At the r2SCAN + harmonic transition-state theory level, migration of the I interstitial in OsAl in Pm-3m, cubic (ground state I on an Al site with the Al atom pushed out, 1 bar each of HI and H2, dilute limit, no compound formation) (remark: not checked against measurements; the lowest interstitial has a host atom off its site, which may take a high barrier to reach; the small cell strains the interstitial, raising its energy; the small cell strains the saddle, raising its energy; one saddle of the network is mostly a move of host atoms, with an assumed prefactor; reaching this path from the most stable site may cost more) shows a log10 permeability in atoms/(m·s) at 100 °C of -141.9, a log10 permeability in atoms/(m·s) at 400 °C of -71.4 and a log10 permeability in atoms/(m·s) at 800 °C of -38.5.